W(110) (clean surface), reaction SiMe2(NMe2)2 → C6H17N2Si* + H* (by C-H scission; SiMe2(NMe2)2 = bis(dimethylamino)dimethylsilane), 1.13 nm² cell by r2SCAN+rVV10 -> C-H distance at the transition state (a bond that the reaction breaks) 1.41 Å, lower bound on the transition state's imaginary frequency 958 cm-1, zero-point correction to the transition-state energy (relative to the separated reactants) -0.09 eV
Cu(111) (clean surface), reaction acetone → C3H5O* + H* (by C-H scission), 0.88 nm² cell by r2SCAN+rVV10 -> C-H distance at the transition state (a bond that the reaction breaks) 1.69 Å, lower bound on the transition state's imaginary frequency 969 cm-1, zero-point correction to the transition-state energy (relative to the separated reactants) -0.18 eV
Mo(110) (clean surface), reaction pyrrole → C4H4N* + H* (by C-H scission), 1.12 nm² cell by r2SCAN+rVV10 -> C-H distance at the transition state (a bond that the reaction breaks) 1.57 Å, lower bound on the transition state's imaginary frequency 1189 cm-1, zero-point correction to the transition-state energy (relative to the separated reactants) -0.22 eV
otherwise H-covered Si(110), reaction SiH2CH3* + H* → SiH2* + CH4(g) (elimination from an adsorbed fragment; the group's CH3 leaves with the other site's H) at two bonded surface atoms (Ge-SiH2CH3 and Ge-H), 1.25 nm² cell by r2SCAN+rVV10 -> C-H distance at the transition state (a bond that the reaction forms) 1.26 Å, Si-C distance at the transition state (a bond that the reaction breaks) 2.14 Å, Ge-H distance at the transition state (a bond that the reaction breaks) 2.05 Å, lower bound on the transition state's imaginary frequency 634 cm-1
bare TiSi2(001) in the C54 phase, reaction BuSH → C4H9S* + H* (by C-H scission; BuSH = butanethiol), 1.57 nm² cell by r2SCAN+rVV10 (remark: other bonds change too; the slab has a lower form) -> C-H distance at the transition state (a bond that the reaction breaks) 1.61 Å, lower bound on the transition state's imaginary frequency 916 cm-1
bare Ru(0001), reaction PhPO3H2 → C6H6O3P* + H* (by C-H scission; PhPO3H2 = phenylphosphonic acid), 1.01 nm² cell by r2SCAN+rVV10 -> C-H distance at the transition state (a bond that the reaction breaks) 1.63 Å, lower bound on the transition state's imaginary frequency 892 cm-1
otherwise clean GaAs(111)A-2×2, reaction CH3* + H* → CH4(g) (recombinative desorption) at two bonded surface atoms (Ga-CH3 and As-H), 1.66 nm² cell by r2SCAN+rVV10 -> C-H distance at the transition state (a bond that the reaction forms) 1.63 Å, Ga-C distance at the transition state (a bond that the reaction breaks) 2.14 Å, As-H distance at the transition state (a bond that the reaction breaks) 1.78 Å, lower bound on the transition state's imaginary frequency 1010 cm-1
Pt(111) (clean surface), reaction SiMe3(NMe2) → C5H14NSi* + H* (by C-H scission; SiMe3(NMe2) = (dimethylamino)trimethylsilane), 1.07 nm² cell by r2SCAN+rVV10 (remark: its electronic state is in doubt) -> C-H distance at the transition state (a bond that the reaction breaks) 1.38 Å, lower bound on the transition state's imaginary frequency 728 cm-1, zero-point correction to the transition-state energy (relative to the separated reactants) -0.10 eV
bare (100) face of TiN, reaction SiMe2(tBu)(NMe2) → C8H20NSi* + H* (by C-H scission, on the surface's metal atoms; SiMe2(tBu)(NMe2) = (tert-butyl)(dimethylamino)dimethylsilane), 1.16 nm² cell by r2SCAN+rVV10 -> C-H distance at the transition state (a bond that the reaction breaks) 1.71 Å, lower bound on the transition state's imaginary frequency 968 cm-1
otherwise hydrogen-terminated Si(110) surface, reaction SiH2CH3* → SiH* + CH4(g) (elimination from an adsorbed fragment; the group's CH3 leaves with one of its own H atoms) at two bonded surface atoms (Si-SiH2CH3 and Si-H), 1.25 nm² cell by r2SCAN+rVV10 -> C-H distance at the transition state (a bond that the reaction forms) 1.51 Å, Si-C distance at the transition state (a bond that the reaction breaks) 2.28 Å, Si-H distance at the transition state (a bond that the reaction breaks) 1.52 Å, lower bound on the transition state's imaginary frequency 1175 cm-1
otherwise H-covered 4H-SiC(0001) with bilayer steps, reaction CH3* + H* → CH4(g) (recombinative desorption) at an atom of a step's edge and the lower terrace's nearest (C-CH3 and Si-H), 2.62 nm² cell by r2SCAN+rVV10 -> C-H distance at the transition state (a bond that the reaction forms) 1.65 Å, C-C distance at the transition state (a bond that the reaction breaks) 3.85 Å, Si-H distance at the transition state (a bond that the reaction breaks) 1.61 Å, lower bound on the transition state's imaginary frequency 806 cm-1
H-terminated InP(001)-(2×2), reaction Zn(CH3)2(g) + H* → ZnCH3* + CH4(g) (exchange with a surface group; the molecule's C atom bonds to the surface group's H atom, and the rest of the molecule stays on the surface) at a surface P atom, one H on each dimer, 1.39 nm² cell by r2SCAN+rVV10 -> C-H distance at the transition state (a bond that the reaction forms) 1.52 Å, Zn-C distance at the transition state (a bond that the reaction breaks) 2.10 Å, P-H distance at the transition state (a bond that the reaction breaks) 1.72 Å, lower bound on the transition state's imaginary frequency 1133 cm-1
H-passivated AlN(000-1), reaction Al(CH3)3(g) + H* → Al(CH3)2* + CH4(g) (exchange with a surface group; the molecule's C atom bonds to the surface group's H atom, and the rest of the molecule stays on the surface) at a surface N atom, H on three top atoms in four, 1.00 nm² cell by r2SCAN+rVV10 -> C-H distance at the transition state (a bond that the reaction forms) 1.28 Å, Al-C distance at the transition state (a bond that the reaction breaks) 2.28 Å, N-H distance at the transition state (a bond that the reaction breaks) 1.53 Å, lower bound on the transition state's imaginary frequency 952 cm-1
Co(0001) (clean surface), reaction butanal → C4H7O* + H* (by C-H scission), 0.84 nm² cell by r2SCAN+rVV10 -> C-H distance at the transition state (a bond that the reaction breaks) 1.49 Å, lower bound on the transition state's imaginary frequency 772 cm-1, zero-point correction to the transition-state energy (relative to the separated reactants) -0.12 eV